Simulation summary

| Formula | Symmetry | Case | Theory | Remark | Result |
|---|---|---|---|---|---|
| antiparallel bilayer of WGe2N4 midway between AbBcBbA BaAcAaB and AbBcBbA CbBaBbC stacking | - | sites lettered from the bottom, anions in capitals | r²SCAN+rVV10 | not checked against measurements | energy of this stacking minus that of AbBcBbA BaAcAaB stacking 42.48 meV per unit cell; vertical distance between the nearest atomic planes of adjacent layers 2.945 Å |
| tetragonal SrTiO3 | I4/mcm | Au incorporated on the Ti sublattice, charge +1, atom: Au with 6 O at 1.98 Å, part of the defect | r²SCAN ΔSCF | such values missed their lab check, which had only other elements; the frozen core may make Au's shifts too large | Au 4f binding energy minus that of gold substituting for titanium in charge state -3 4.29 eV; Au 4f initial-state CLS vs. Au_Ti (q = -3) 5.37 eV; final-state screening term in ΔE_B(Au 4f) relative to Au_Ti(q = -3) -1.08 eV |
| amorphous InGaZnO4 with 6.9 OH per nm² | - | band of the Zn-C stretch of CH2 bonded to C and Zn (mixed with the Ga-O stretch of O bonded to Ga, In and Zn; one mode per cell) at the reacting site before the step O-H* + O-ZnEt* → (O)2Zn* + C2H6 (earlier: ZnEt2 binds at O-H and loses Et as C2H6), 1.2 nm² cell | rev-vdW-DF2 | not checked against measurements; one small patch, and a learned potential made the glass | I_IR per cell (E ⊥ surface) 6.4 km/mol |
| aqueous Si–H bond cleavage in SiF3-H by H2O with the assistance of NH3 | - | 3 further explicit waters, etchant at 1 mol/L, associative path | ωB97M-V/SMD//B3LYP-D4 | this method missed its lab check; no saddle was found, so a constrained structure stands in for it | relative electronic energy of TS1 (Si–O formation and 2 H transfers, separated reactants taken as zero) -18.9 kJ mol⁻¹ |